Simulation summary

crystal	system	functional	remark	harm. freq. [cm⁻¹]
a-SiO₂ (4.1 OH/nm²)	loss peak (mostly the symmetric C-H stretch of CH3 bonded to N) in the infrared difference spectrum (after less before, reacting groups only, field normal to the surface, 20 cm-1 line width) of the step O-H* + (O)2Hf(NEtMe)2* → (O)3Hf(NEtMe)* + HNEtMe (earlier: Hf(NEtMe)4 binds at O-H and loses NEtMe as HNEtMe, then the grafted group loses NEtMe as HNEtMe to another O-H), cell covering 1.5 square nanometres	r2SCAN+rVV10	such values missed their lab check in r2SCAN+rVV10; one small patch, and a learned potential made the glass; the product may have lower forms	2948